DFT results

MgZn2In2O6 (space group R3m), +2% biaxial strain in the (11-20) plane | r2SCAN meta-GGA | elastic strain energy: 5.937 meV/atom | half-trace of the in-plane stress tensor (compression negative): 3.771 GPa